{"compound": "ZrS", "space_group": "P6_3/mmc", "method": "LAK", "density of states within about 0.2 eV of the Fermi level [states/eV per atom]": 0.394, "mean Fermi velocity [10⁵ m/s]": 3.838}